Calculated properties

r²SCAN run on LaGe2TaO8 [I-4m2] (remark: doubtful: it includes the strain energy of another functional's geometry) finished: formation energy = -2.52 eV per atom